When the (111) surface plane of cubic Laves phase Pt2Ca is calculated with DFT (r2SCAN), the WF is 3.03 eV.